crystal	case	theory	remark	intensity-weighted mean harmonic frequency [cm^-1]
amorphous SiO₂ with 4.1 OH/nm²	band of the bend of OH bonded to Si (mixed with the Si-O stretch of OH bonded to Si; motion of the slab's own bonds; the lower in wavenumber of 2 such; 2 modes per cell) at the reacting site after the step O-H* + O-Ru(C5H5)* → (O)2Ru* + CpH (earlier: RuCp2 binds at O-H and loses Cp as CpH), 1.5 nm² surface cell	r2SCAN+rVV10	such values missed their lab check in r2SCAN+rVV10; one small patch, and a learned potential made the glass; the product may have lower forms	870